{"compound": "Rb3Na2I3Cl2", "space_group": "I4/mmm", "method": "HSE06 hybrid DFT", "theoretical bandgap energy [eV]": 4.74}
{"compound": "Y3BS6", "space_group": "Cmc21", "method": "HSE06 hybrid DFT", "theoretical bandgap energy [eV]": 2.88}